First-principles data

TASK predicts that an S vacancy near the interface of amorphous HfO₂ on monolayer WS₂ (interface 1, 1.5 Å into the single-layer WS₂, bonded to 3 W) (remark: one site in one model; one charge is only metastable; the same calculation in HSE06 missed its lab check) has an energy separation from the monolayer WS₂ VBM up to the (-1/-2) transition level of 2.14 eV.